Compound; Space group; Method; Volume [Å³/atom]
In4SbAs3; P-43m; DFT-PBEsol; 29.8